Relaxed structures from a DFT study of Cl on C's site next to Sc on Si's site in SiC (P63mc)

They can include metastable forms and reference structures, such as a clean host or a free molecule. Learned potentials proposed many of the starting structures, and made any amorphous part.

A periodic cell (C199ClScSi199, charge +2), relaxed in HSE06:
400
Lattice="15.3638 0 0 -7.6819 13.3055 0 0 0 20.1123" pbc="T T T"
Si 0 0 0
Si 6.145 0.001 0.004
Si 9.219 0.001 0.004
Si -1.535 2.661 0.001
Si 1.535 2.661 0.001
Si 4.61 2.66 0.004
Si 7.682 2.661 0.006
Si 10.754 2.66 0.004
Si -3.071 5.323 0.003
Si 0 5.323 0.002
Si 3.071 5.323 0.003
Si 6.147 5.322 0.004
Si 9.217 5.322 0.004
Si -4.608 7.985 0.001
Si -1.536 7.983 0.002
Si 1.536 7.983 0.002
Si 4.609 7.985 0.001
Si 7.682 7.986 0
Si -6.146 10.645 0
Si -3.073 10.643 0.001
Si 0 10.643 0.003
Si 3.074 10.643 0.001
Si 6.146 10.645 0
Si -4.612 13.304 0
Si 4.612 13.304 0
C 0 0 1.882
C 3.071 -0.001 1.88
C 6.146 0.003 1.889
C 9.218 0.003 1.889
C 12.293 -0.001 1.88
C -1.535 2.662 1.883
C 1.536 2.662 1.883
C 4.612 2.66 1.889
C 7.682 2.661 1.89
C 10.753 2.66 1.889
C -3.072 5.323 1.885
C 0 5.323 1.886
C 3.072 5.323 1.885
C 6.148 5.321 1.889
C 9.216 5.321 1.889
C -4.608 7.984 1.883
C -1.536 7.983 1.886
C 1.536 7.983 1.886
C 4.608 7.984 1.883
C 7.682 7.985 1.88
C -6.146 10.645 1.882
C -3.072 10.643 1.883
C 0 10.643 1.885
C 3.073 10.643 1.883
C 6.146 10.645 1.882
Si 0 1.773 2.51
Si 3.069 1.772 2.507
Si 6.15 1.776 2.522
Si 9.215 1.776 2.522
Si 12.295 1.772 2.507
Si -1.535 4.435 2.513
Si 1.536 4.435 2.513
Si 4.607 4.437 2.512
Si 7.682 4.431 2.522
Si 10.757 4.437 2.512
Si -3.072 7.097 2.513
Si 0 7.096 2.514
Si 3.072 7.097 2.513
Si 6.146 7.101 2.507
Si 9.218 7.101 2.507
Si -4.61 9.758 2.51
Si -1.536 9.757 2.513
Si 1.537 9.757 2.513
Si 4.61 9.758 2.51
Si 7.682 9.759 2.51
Si -6.147 12.418 2.51
Si -3.076 12.417 2.507
Si 0 12.416 2.512
Si 3.077 12.417 2.507
Si 6.147 12.418 2.51
C 0 1.772 4.4
C 3.067 1.77 4.394
C 6.15 1.777 4.426
C 9.214 1.777 4.426
C 12.298 1.77 4.394
C -1.536 4.435 4.405
C 1.536 4.435 4.405
C 4.607 4.437 4.402
C 7.682 4.43 4.426
C 10.757 4.437 4.402
C -3.073 7.097 4.405
C 0 7.096 4.405
C 3.073 7.097 4.405
C 6.146 7.104 4.394
C 9.218 7.104 4.394
C -4.611 9.758 4.4
C -1.537 9.757 4.405
C 1.537 9.757 4.405
C 4.611 9.758 4.4
C 7.682 9.76 4.401
C -6.147 12.417 4.401
C -3.08 12.415 4.394
C 0 12.416 4.402
C 3.08 12.415 4.394
C 6.148 12.417 4.401
Si 0 -0.001 5.02
Si -1.533 2.66 5.018
Si 1.533 2.66 5.018
Si 4.595 2.659 5.008
Si 10.77 2.659 5.008
Si -3.07 5.324 5.024
Si 0 5.323 5.024
Si 3.07 5.324 5.024
Si 6.14 5.336 5.008
Si 9.224 5.336 5.008
Si -4.609 7.987 5.018
Si -1.536 7.983 5.024
Si 1.536 7.983 5.024
Si 4.609 7.987 5.018
Si 7.682 7.989 5.018
Si -6.146 10.645 5.021
Si -3.076 10.642 5.018
Si 0 10.642 5.024
Si 3.076 10.642 5.018
Si 6.147 10.645 5.021
Si -4.613 13.303 5.018
Si -1.546 13.294 5.008
Si 1.546 13.294 5.008
Si 4.614 13.303 5.018
Si 7.682 2.661 5.068
C -1.527 2.657 6.905
C 1.528 2.657 6.905
C 4.574 2.653 6.885
C 10.79 2.653 6.885
C -3.07 5.324 6.914
C 0 5.322 6.912
C 3.07 5.324 6.914
C 6.136 5.357 6.885
C 9.229 5.357 6.885
C -4.608 7.993 6.905
C -1.536 7.983 6.912
C 1.537 7.983 6.912
C 4.608 7.993 6.905
C 7.682 7.989 6.907
C -6.147 10.646 6.909
C -3.08 10.639 6.905
C 0 10.641 6.914
C 3.081 10.639 6.905
C 6.148 10.646 6.909
C -7.682 13.303 6.909
C -4.614 13.303 6.907
C -1.561 13.279 6.885
C 1.562 13.279 6.885
C 4.614 13.303 6.907
C 7.682 2.661 7.039
Si 7.682 0.75 7.507
Si 1.532 0.886 7.534
Si 4.6 0.882 7.526
Si 10.764 0.882 7.526
Si 13.832 0.886 7.534
Si 0 3.548 7.535
Si 3.047 3.549 7.537
Si 12.317 3.549 7.537
Si 6.027 3.617 7.507
Si 9.337 3.617 7.507
Si -1.533 6.211 7.539
Si 1.533 6.211 7.539
Si 4.596 6.231 7.537
Si 7.682 6.22 7.526
Si 10.768 6.231 7.537
Si -3.073 8.871 7.535
Si 0 8.867 7.539
Si 3.073 8.871 7.535
Si 6.145 8.875 7.534
Si 9.219 8.875 7.534
Si -4.613 11.529 7.534
Si -1.549 11.509 7.537
Si 1.549 11.509 7.537
Si 4.613 11.529 7.534
Si 7.682 11.532 7.536
C 7.682 0.604 9.366
C 1.532 0.885 9.431
C 4.608 0.886 9.426
C 10.756 0.886 9.426
C 13.832 0.885 9.431
Sc 7.682 2.661 9.351
C 3.016 3.547 9.433
C 12.349 3.547 9.433
C 0 3.551 9.428
C 5.9 3.69 9.366
C 9.464 3.69 9.366
C -1.531 6.212 9.433
C 1.532 6.212 9.433
C 7.682 6.211 9.426
C 4.582 6.26 9.433
C 10.782 6.26 9.433
C -3.07 8.869 9.428
C 0 8.865 9.433
C 3.071 8.869 9.428
C 6.145 8.876 9.431
C 9.219 8.876 9.431
C -4.613 11.529 9.431
C -1.566 11.483 9.433
C 1.566 11.483 9.433
C 4.614 11.529 9.431
C 7.682 11.532 9.432
Si -1.51 2.659 10.048
Si 1.511 2.659 10.048
Si 4.548 2.672 10.023
Si 10.816 2.672 10.023
Si -3.063 5.328 10.045
Si 0 5.323 10.049
Si 3.064 5.328 10.045
Si 6.106 5.37 10.023
Si 9.259 5.37 10.023
Si -4.598 8.007 10.048
Si -1.535 7.983 10.049
Si 1.536 7.983 10.049
Si 4.599 8.007 10.048
Si 7.682 7.993 10.043
Si -3.087 10.623 10.048
Si 0 10.634 10.045
Si 3.088 10.623 10.048
Si -1.557 13.247 10.023
Si 1.558 13.247 10.023
Si -4.617 13.301 10.043
Si 4.617 13.301 10.043
Si 6.15 10.647 10.05
Si 9.214 10.647 10.05
Si 7.682 13.301 10.05
Cl 7.682 2.661 11.845
C 0 0 11.941
C -1.519 2.665 11.939
C 1.52 2.665 11.939
C 4.572 2.666 11.935
C 10.792 2.666 11.935
C -3.073 5.322 11.94
C 0 5.324 11.939
C 3.073 5.322 11.94
C 6.123 5.352 11.935
C 9.241 5.352 11.935
C -4.598 7.996 11.939
C -1.535 7.982 11.939
C 1.535 7.982 11.939
C 4.598 7.996 11.939
C 7.682 7.989 11.94
C -6.145 10.645 11.941
C -3.078 10.628 11.939
C 0 10.645 11.94
C 3.079 10.628 11.939
C 6.146 10.644 11.941
C -4.614 13.303 11.94
C -1.551 13.271 11.935
C 1.551 13.271 11.935
C 4.615 13.303 11.94
Si 0 1.77 12.577
Si 3.017 1.767 12.575
Si 12.347 1.767 12.575
Si -1.53 4.439 12.571
Si 1.531 4.439 12.571
Si 4.591 4.446 12.588
Si 10.773 4.446 12.588
Si -3.066 7.1 12.571
Si 0 7.096 12.569
Si 3.067 7.1 12.571
Si 6.124 7.148 12.575
Si 9.24 7.148 12.575
Si -4.613 9.76 12.577
Si -1.536 9.75 12.571
Si 1.537 9.75 12.571
Si 4.613 9.76 12.577
Si 7.682 9.767 12.572
Si -6.154 12.414 12.572
Si -3.107 12.374 12.575
Si 0 12.398 12.588
Si 3.107 12.374 12.575
Si 6.154 12.414 12.572
Si 5.839 1.597 12.673
Si 9.525 1.597 12.673
Si 7.682 4.789 12.673
C 0 1.773 14.466
C 3.066 1.773 14.465
C 6.128 1.764 14.47
C 9.236 1.764 14.47
C 12.298 1.773 14.465
C -1.535 4.435 14.463
C 1.536 4.435 14.463
C 4.608 4.436 14.472
C 10.756 4.436 14.472
C 7.682 4.455 14.47
C -3.072 7.097 14.463
C 0 7.096 14.461
C 3.073 7.097 14.463
C 6.144 7.103 14.465
C 9.221 7.103 14.465
C -4.61 9.758 14.466
C -1.537 9.757 14.463
C 1.537 9.757 14.463
C 4.611 9.758 14.466
C 7.682 9.759 14.463
C -6.147 12.418 14.463
C -3.077 12.414 14.465
C 0 12.417 14.472
C 3.077 12.414 14.465
C 6.147 12.418 14.463
Si 0 -0.001 15.09
Si -1.528 2.664 15.093
Si 1.528 2.664 15.093
Si 4.581 2.673 15.112
Si 7.682 2.661 15.074
Si 10.784 2.673 15.112
Si -3.062 5.329 15.093
Si 0 5.325 15.088
Si 3.062 5.329 15.093
Si 6.121 5.341 15.112
Si 9.243 5.341 15.112
Si -4.602 7.989 15.093
Si -1.534 7.982 15.088
Si 1.534 7.982 15.088
Si 4.602 7.989 15.093
Si 7.682 7.993 15.093
Si -6.146 10.645 15.09
Si -3.074 10.636 15.093
Si 0 10.632 15.093
Si 3.074 10.636 15.093
Si 6.147 10.645 15.09
Si -4.617 13.301 15.093
Si -1.541 13.275 15.112
Si 1.541 13.275 15.112
Si 4.617 13.301 15.093
C 7.682 2.661 16.948
C 0 0 16.971
C 3.072 0 16.972
C 12.292 0 16.972
C -1.536 2.662 16.973
C 1.536 2.662 16.973
C 4.607 2.661 16.978
C 10.757 2.661 16.978
C -3.072 5.323 16.973
C 0 5.323 16.97
C 3.072 5.323 16.973
C 6.145 5.324 16.978
C 9.219 5.324 16.978
C -4.608 7.983 16.973
C -1.536 7.983 16.97
C 1.536 7.983 16.97
C 4.609 7.983 16.973
C 7.682 7.984 16.972
C -6.146 10.645 16.971
C -3.072 10.644 16.973
C 0 10.644 16.973
C 3.073 10.644 16.973
C 6.146 10.645 16.971
C -1.538 13.304 16.978
C 1.538 13.304 16.978
Si 1.534 0.887 17.603
Si 4.604 0.884 17.609
Si 7.682 0.885 17.604
Si 10.76 0.884 17.609
Si 13.83 0.887 17.603
Si 6.144 3.549 17.604
Si 9.22 3.549 17.604
Si 0 3.551 17.604
Si 3.067 3.551 17.609
Si 12.297 3.551 17.609
Si -1.534 6.211 17.604
Si 1.534 6.211 17.604
Si 4.604 6.213 17.609
Si 7.682 6.216 17.609
Si 10.76 6.213 17.609
Si -3.071 8.869 17.604
Si 0 8.868 17.604
Si 3.071 8.869 17.604
Si 6.145 8.873 17.603
Si 9.22 8.873 17.603
Si -4.61 11.529 17.603
Si -1.537 11.525 17.609
Si 1.537 11.525 17.609
Si 4.611 11.529 17.603
Si 7.682 11.532 17.603
C 1.536 0.888 19.49
C 4.609 0.887 19.493
C 7.682 0.89 19.49
C 10.755 0.887 19.493
C 13.828 0.888 19.49
C 0 3.549 19.491
C 3.074 3.548 19.494
C 6.148 3.547 19.49
C 9.216 3.547 19.49
C 12.29 3.548 19.494
C -1.536 6.209 19.491
C 1.536 6.209 19.491
C 4.61 6.208 19.494
C 7.682 6.21 19.493
C 10.754 6.208 19.494
C -3.072 8.87 19.491
C 0 8.87 19.491
C 3.072 8.87 19.491
C 6.145 8.871 19.49
C 9.219 8.871 19.49
C -4.609 11.531 19.49
C -1.536 11.532 19.494
C 1.536 11.532 19.494
C 4.609 11.531 19.49
C 7.682 11.532 19.49

A periodic cell (C199ClScSi199, charge +1, net moment 1 μB), relaxed in HSE06:
400
Lattice="15.3638 0 0 -7.6819 13.3055 0 0 0 20.1123" pbc="T T T"
Si 0 0 -0.002
Si 6.145 0.001 0.003
Si 9.219 0.001 0.004
Si 12.294 -0.001 -0.001
Si -1.534 2.661 0.001
Si 1.535 2.661 0
Si 4.61 2.66 0.003
Si 7.682 2.661 0.005
Si 10.754 2.66 0.004
Si -3.071 5.323 0.003
Si 0 5.323 0.001
Si 3.072 5.323 0.002
Si 6.147 5.322 0.003
Si 9.217 5.322 0.003
Si -4.608 7.984 -0.001
Si -1.536 7.983 0.001
Si 1.536 7.983 0.001
Si 4.609 7.984 0
Si -6.146 10.645 -0.002
Si -3.073 10.644 -0.001
Si 0 10.643 0.003
Si 3.074 10.643 0.001
Si 6.146 10.645 -0.002
C 0 0 1.882
C 3.071 -0.001 1.879
C 6.145 0.003 1.889
C 9.218 0.003 1.889
C 12.293 -0.001 1.88
C -1.535 2.662 1.883
C 1.536 2.662 1.882
C 4.611 2.66 1.889
C 7.681 2.662 1.89
C 10.752 2.661 1.889
C -3.072 5.324 1.885
C 0 5.323 1.885
C 3.072 5.323 1.885
C 6.147 5.321 1.889
C 9.216 5.321 1.889
C -4.608 7.984 1.882
C -1.536 7.984 1.885
C 1.536 7.983 1.885
C 4.608 7.984 1.882
C 7.682 7.986 1.879
C -6.146 10.645 1.881
C -3.073 10.644 1.882
C -0.001 10.644 1.885
C 3.073 10.643 1.883
C 6.146 10.645 1.882
Si 0 1.773 2.51
Si 3.069 1.772 2.507
Si 6.149 1.777 2.522
Si 9.214 1.777 2.523
Si 12.294 1.772 2.508
Si -1.536 4.436 2.513
Si 1.535 4.436 2.513
Si 4.607 4.437 2.512
Si 7.682 4.431 2.522
Si 10.757 4.437 2.512
Si -3.073 7.097 2.513
Si 0 7.097 2.514
Si 3.072 7.097 2.513
Si 6.146 7.101 2.507
Si 9.218 7.101 2.507
Si -4.61 9.758 2.51
Si -1.537 9.757 2.513
Si 1.536 9.757 2.513
Si 4.61 9.758 2.51
Si 7.682 9.759 2.51
Si -6.147 12.418 2.51
Si -3.077 12.417 2.507
Si 0 12.416 2.512
Si 3.076 12.417 2.508
Si 6.146 12.418 2.51
C 0 1.772 4.399
C 3.066 1.77 4.394
C 6.149 1.777 4.425
C 9.213 1.777 4.425
C 12.297 1.77 4.394
C -1.537 4.436 4.404
C 1.535 4.435 4.404
C 4.606 4.437 4.401
C 7.681 4.43 4.425
C 10.756 4.437 4.401
C -3.073 7.098 4.404
C -0.001 7.097 4.405
C 3.072 7.097 4.404
C 6.146 7.105 4.394
C 9.217 7.105 4.394
C -4.611 9.759 4.399
C -1.538 9.758 4.404
C 1.536 9.758 4.404
C 4.611 9.759 4.399
C 7.682 9.76 4.4
C -6.148 12.418 4.4
C -3.081 12.415 4.394
C -0.001 12.416 4.401
C 3.079 12.416 4.394
C 6.147 12.418 4.401
Si -0.001 -0.001 5.022
Si -1.534 2.66 5.019
Si 1.532 2.66 5.02
Si 4.594 2.659 5.009
Si 10.768 2.659 5.011
Si -3.071 5.324 5.025
Si -0.001 5.323 5.025
Si 3.07 5.324 5.025
Si 6.14 5.337 5.009
Si 9.223 5.337 5.009
Si -4.609 7.988 5.02
Si -1.537 7.984 5.026
Si 1.536 7.984 5.025
Si 4.608 7.988 5.02
Si 7.681 7.989 5.019
Si -6.147 10.645 5.022
Si -3.076 10.643 5.02
Si -0.001 10.642 5.025
Si 3.075 10.643 5.019
Si 6.146 10.646 5.022
Si -4.614 13.303 5.019
Si -1.546 13.295 5.009
Si 1.545 13.295 5.011
Si 4.612 13.304 5.02
Si 7.681 2.662 5.072
C -1.528 2.658 6.903
C 1.527 2.658 6.905
C 4.574 2.653 6.884
C 10.788 2.654 6.885
C -3.071 5.325 6.913
C -0.001 5.323 6.912
C 3.069 5.324 6.914
C 6.135 5.357 6.884
C 9.227 5.357 6.884
C -4.609 7.993 6.905
C -1.537 7.984 6.912
C 1.536 7.984 6.912
C 4.607 7.993 6.905
C 7.681 7.99 6.907
C -3.081 10.639 6.905
C -0.001 10.642 6.913
C 3.079 10.639 6.903
C 6.147 10.646 6.908
C 9.216 10.646 6.909
C -7.683 13.304 6.908
C -4.615 13.303 6.907
C -1.562 13.281 6.884
C 1.56 13.281 6.885
C 4.613 13.304 6.907
C 7.68 2.663 7.037
Si 7.68 0.758 7.51
Si 1.531 0.886 7.536
Si 4.6 0.883 7.527
Si 10.761 0.884 7.533
Si 13.831 0.887 7.536
Si -0.002 3.548 7.537
Si 3.047 3.549 7.539
Si 12.315 3.549 7.54
Si 6.03 3.615 7.509
Si 9.33 3.615 7.51
Si -1.534 6.211 7.541
Si 1.532 6.212 7.541
Si 4.596 6.231 7.539
Si 7.681 6.219 7.527
Si 10.766 6.23 7.54
Si -3.074 8.871 7.537
Si -0.001 8.868 7.541
Si 3.072 8.872 7.537
Si 6.144 8.875 7.536
Si 9.218 8.875 7.537
Si -4.613 11.529 7.537
Si -1.548 11.511 7.54
Si 1.548 11.51 7.54
Si 4.611 11.529 7.536
Si 7.681 11.532 7.538
C 7.678 0.605 9.357
C 1.531 0.885 9.431
C 4.607 0.887 9.425
C 10.754 0.888 9.429
C 13.833 0.887 9.429
Sc 7.679 2.663 9.39
C 3.013 3.548 9.432
C 12.35 3.549 9.429
C -0.002 3.551 9.429
C 5.894 3.693 9.357
C 9.461 3.693 9.357
C -1.532 6.213 9.433
C 1.53 6.213 9.433
C 7.681 6.211 9.425
C 4.58 6.261 9.432
C 10.781 6.26 9.434
C -3.071 8.87 9.429
C -0.001 8.865 9.433
C 3.07 8.87 9.429
C 6.145 8.876 9.431
C 9.218 8.876 9.432
C -4.614 11.529 9.432
C -1.567 11.483 9.434
C 1.565 11.481 9.429
C 4.612 11.527 9.429
C 7.681 11.532 9.432
Si 4.548 2.675 10.025
Si 10.813 2.68 10.031
Si -3.064 5.326 10.049
Si 3.062 5.328 10.046
Si 6.103 5.369 10.025
Si 9.258 5.367 10.027
Si 7.681 7.992 10.046
Si 0.001 10.636 10.049
Si -1.555 13.25 10.027
Si 1.549 13.245 10.031
Si -4.617 13.303 10.046
Si 4.618 13.3 10.046
Si -1.514 2.659 10.056
Si 1.509 2.66 10.051
Si -0.001 5.323 10.051
Si -4.599 8.006 10.051
Si -1.536 7.983 10.051
Si 1.535 7.984 10.051
Si 4.597 8.008 10.051
Si -3.087 10.625 10.051
Si 3.086 10.626 10.056
Si 6.147 10.648 10.053
Si 9.214 10.647 10.052
Si 7.68 13.303 10.053
C 0.006 -0.001 11.941
C -1.517 2.659 11.945
C 1.521 2.664 11.94
C 4.567 2.668 11.933
Cl 7.676 2.665 11.873
C 10.811 2.696 11.914
C -3.069 5.328 11.941
C -0.001 5.324 11.94
C 3.07 5.324 11.939
C 6.119 5.356 11.933
C 9.236 5.353 11.935
C -4.599 7.995 11.941
C -1.536 7.983 11.94
C 1.534 7.983 11.94
C 4.599 7.996 11.94
C 7.682 7.989 11.94
C -6.145 10.644 11.942
C -3.078 10.63 11.941
C -0.003 10.639 11.941
C 3.085 10.629 11.945
C 6.149 10.64 11.941
C 1.535 13.24 11.914
C -4.614 13.303 11.94
C -1.554 13.275 11.935
C 4.632 13.293 11.927
Si -0.002 1.771 12.576
Si 3.022 1.768 12.573
Si 12.319 1.758 12.577
Si -1.532 4.432 12.57
Si 1.529 4.438 12.57
Si 4.591 4.446 12.582
Si 10.771 4.442 12.577
Si -3.066 7.099 12.571
Si 0 7.097 12.568
Si 3.067 7.102 12.57
Si 6.125 7.143 12.573
Si 9.236 7.14 12.574
Si -4.612 9.759 12.576
Si -1.535 9.751 12.571
Si 1.541 9.756 12.57
Si 4.611 9.76 12.576
Si 7.682 9.765 12.571
Si -6.152 12.415 12.571
Si -3.102 12.382 12.574
Si 0.003 12.401 12.577
Si 3.101 12.403 12.577
Si 6.156 12.413 12.564
Si 9.73 1.479 12.748
Si 5.863 1.616 12.659
Si 7.677 4.759 12.659
C 0.003 1.772 14.467
C 3.067 1.773 14.464
C 6.127 1.765 14.468
C 9.239 1.762 14.494
C 12.304 1.776 14.471
C -1.535 4.435 14.464
C 1.536 4.435 14.462
C 4.608 4.436 14.469
C 10.756 4.434 14.468
C 7.681 4.456 14.468
C -3.072 7.097 14.463
C 0 7.096 14.461
C 3.073 7.097 14.462
C 6.144 7.102 14.464
C 9.221 7.102 14.465
C -4.61 9.758 14.466
C -1.537 9.757 14.463
C 1.537 9.756 14.464
C 4.612 9.756 14.467
C 7.683 9.758 14.463
C -6.146 12.417 14.463
C -3.076 12.414 14.465
C 0.002 12.418 14.468
C 3.077 12.406 14.471
C 6.148 12.417 14.459
Si 15.363 -0.001 15.086
Si -1.527 2.664 15.093
Si 1.529 2.663 15.09
Si 4.585 2.67 15.106
Si 7.687 2.658 15.068
Si 10.782 2.667 15.117
Si -3.065 5.325 15.088
Si -0.001 5.324 15.085
Si 3.063 5.328 15.089
Si 6.125 5.339 15.106
Si 9.241 5.337 15.104
Si -4.603 7.987 15.09
Si -1.534 7.982 15.085
Si 1.534 7.983 15.085
Si 4.604 7.989 15.09
Si 7.682 7.991 15.09
Si -6.146 10.645 15.087
Si -3.073 10.637 15.09
Si 0.002 10.636 15.088
Si 3.075 10.635 15.093
Si 6.146 10.646 15.086
Si -4.615 13.302 15.09
Si -1.537 13.279 15.104
Si 1.545 13.279 15.117
Si 4.614 13.303 15.087
C 0 0 16.97
C 3.072 0 16.971
C 6.145 -0.001 16.976
C 12.293 -0.001 16.972
C -1.533 2.663 16.977
C 1.537 2.662 16.973
C 4.608 2.661 16.977
C 7.681 2.662 16.951
C 10.76 2.663 16.988
C -3.072 5.323 16.973
C 0.001 5.323 16.97
C 3.072 5.323 16.972
C 6.145 5.324 16.977
C 9.219 5.324 16.976
C -4.608 7.983 16.972
C -1.536 7.983 16.97
C 1.536 7.983 16.97
C 4.609 7.983 16.973
C 7.682 7.984 16.971
C -6.146 10.645 16.97
C -3.072 10.644 16.972
C 0 10.643 16.973
C 3.073 10.641 16.977
C 6.146 10.645 16.97
C 1.537 13.3 16.988
Si 1.534 0.887 17.601
Si 4.605 0.884 17.606
Si 7.683 0.886 17.603
Si 10.76 0.884 17.609
Si 13.829 0.887 17.601
Si 6.145 3.549 17.602
Si 9.22 3.548 17.603
Si 0.001 3.551 17.604
Si 3.068 3.551 17.606
Si 12.298 3.551 17.611
Si -1.534 6.21 17.602
Si 1.534 6.211 17.602
Si 4.605 6.212 17.606
Si 7.682 6.214 17.606
Si 10.76 6.211 17.606
Si -3.071 8.869 17.602
Si 0 8.868 17.602
Si 3.071 8.869 17.604
Si 6.145 8.872 17.601
Si 9.219 8.872 17.601
Si -4.61 11.53 17.601
Si -1.536 11.526 17.606
Si 1.537 11.524 17.611
Si 4.61 11.53 17.601
Si 7.682 11.532 17.6
C 1.536 0.888 19.489
C 4.609 0.887 19.492
C 7.681 0.89 19.491
C 10.756 0.887 19.495
C 13.828 0.888 19.49
C 0.001 3.55 19.492
C 3.074 3.548 19.494
C 6.147 3.547 19.49
C 9.215 3.547 19.491
C 12.292 3.549 19.497
C -1.536 6.21 19.491
C 1.536 6.209 19.491
C 4.61 6.208 19.494
C 7.682 6.21 19.492
C 10.754 6.208 19.494
C -3.072 8.87 19.49
C 0 8.87 19.491
C 3.072 8.869 19.492
C 6.145 8.871 19.489
C 9.219 8.871 19.489
C -4.609 11.531 19.489
C -1.536 11.533 19.494
C 1.536 11.531 19.497
C 4.609 11.531 19.49
C 7.682 11.532 19.489
Si 3.071 -0.001 20.11
Si 7.682 7.986 20.11
